| Crystal | Symmetry | Theory | Remark | Formation energy per atom [eV per atom] |
|---|---|---|---|---|
| ε-Au3In | - | LAK | doubtful: it includes the strain energy of another functional's geometry | -0.1 |
| tetragonal CsPbIBr2 (cesium lead iodide dibromide) | #123 | GGA-PBE | doubtful: it includes the strain energy of another functional's geometry | -1.3 |